LDA run on Sr2SeS5 [P1] (remark: doubtful: it includes the strain energy of another functional's geometry) finished: mixing energy relative to SrSe3 and SrS3 in the Pc structure = -1.381 meV atom⁻¹